Co(acac)2 adsorbed on Si-terminated CoSi2(111) precovered with 2.7 N(CH3)2 per nm², 1.49 nm² cell, acac: acetylacetonate by rev-vdW-DF2 (remark: this method missed its lab check on clean surfaces) => adsorption energy E_ads (negative = bound) -1.57 eV, change in adsorbate binding energy from the clean surface (positive = weakened, negative = strengthened) 0.41 eV